A Zn atom (neighbours O at 1.94, 2.00 and 2.02 Å; H at 1.61 Å; nearest metal In at 2.85 Å; 1.61 Å from the defect) at an O vacancy with one H 4.0 Å away (charge -1; as H on metal; the missing O was bonded to 4 Zn; the metals nearest to the vacant site are In at 1.9 Å, Zn at 2.0 Å, Zn at 2.0 Å, Zn at 2.0 Å and In at 3.2 Å) in a-In-Zn-O (cation ratio In:Zn = 1:5) was studied in r2SCAN (remark: such values missed their lab check; a learned potential made the glass; it may ionize in a larger cell; metals trap two of the electrons, and in HSE06 such forms are almost never as stable as charge +1), where its QCC C_Q for Zn-67 equals 11.0 MHz and its quadrupolar asymmetry parameter ηQ equals 0.87.

A Zn atom (bonded to 4 O and 1 H; to 4 O without the defect; 1.87 Å from the defect) at interstitial H (charge -1; as H on metal; nearest metals In at 1.8 Å, Zn at 1.9 Å, Zn at 2.1 Å, In at 2.9 Å and In at 2.9 Å) in a-In-Zn-O (cation ratio In:Zn = 1:2) was studied in r2SCAN (remark: such values missed their lab check; a learned potential made the glass; usually not the lowest form at this charge), where its QCC C_Q for Zn-67 equals 25.2 MHz and its quadrupolar asymmetry parameter ηQ equals 0.41.

Within LAK on r2SCAN geometries, a Zn atom (bonded to 4 O; 3.03 Å from the defect) at interstitial H (charge -1; as H on metal; nearest metals Zn at 1.6 Å, Zn at 1.7 Å, Ga at 2.7 Å, Zn at 3.0 Å and Ga at 3.5 Å) in a-Ga-Zn-O (cation ratio Ga:Zn = 1:2) (remark: such values missed their lab check; a learned potential made the glass; usually not the lowest form at this charge; includes a lasting rearrangement of the glass) is found to have a QCC C_Q for Zn-67 of -22.4 MHz.